Calculated properties

Crystal & Method & Remark & Result \\
\hline
rhombohedral Al2O3 (0001) covered by ThTe (111) & r2SCAN+rVV10 & this method failed a lab check: work of separation & ideal work of separation 1.65 J/m2 \\
LaBO3 (101) covered by SiO2 (110) [I-42d] & r2SCAN+rVV10 & - & ideal work of separation 0.92 J/m2; interface dipole 2.45 eV \\